DFT results

Q: What does HSEsol+SOC give for the AgPt(010) surface (Pmmn, #59) (thickness t = 9.4 Å)?
A: The calculated band gap Eg is 0.00 eV.

Task: estimate the hybrid DFT (HSE06) result for the Ni4Co3Mo(100) surface (I4/mmm, #139) (thickness t = 8.7 Å).
Answer: calculated band gap Eg 0.00 eV

Q: What does DFT (PBEsol) give for Nb4Ta3 (I4/mmm, #139)?
A: The near-Fermi-level density of states (DOS, window half-width ≈ 0.4 eV) is 1.373 states/eV per atom.

Q: What does MGGAC give for PrLi3Sb2 (P-3m1, #164)?
A: The magnetic moment is 0.36 μ_B/atom.

Q: What does vdW-DF-cx give for the Bi2HgCaBa(010) surface (Cmc2_1, #36) (thickness t = 9.3 Å)?
A: The IP is 2.40 eV.

Task: estimate the hybrid DFT (HSE06) result for the PtRbO6I(11-20) surface (P312, #149) (thickness t = 5.2 Å).
Answer: specific surface energy 0.90 J m-2

Task: estimate the HSE12s result for the InPd2(001) surface (Pnma, #62) (thickness t = 8.2 Å) (remark: doubtful: it includes the strain energy of another functional's geometry).
Answer: specific surface energy 1.27 J m-2

Q: What does LAK give for Al2PdCaSi (Fmm2, #42)?
A: The atomic volume is 18.7 A^3/atom.